Computed values

With r2SCAN+rVV10, we obtain for an O vacancy in the interfacial region between an amorphous Al$_{2}$O$_{3}$ film and the SnO(001) substrate (2-coordinated site (all Al) in amorphous Al$_{2}$O$_{3}$, 0.8 Å away from interface 2) (remark: one site in one model; one charge is only metastable; includes a wider rearrangement of the stack; not converged with the cell's size; a lower structure may be missing; the same calculation in HSE06 missed its lab check) a (+2/+1) charge transition level above the VBM of SnO of -0.11 eV and a (+2/0) charge transition level above the VBM of SnO of -0.30 eV.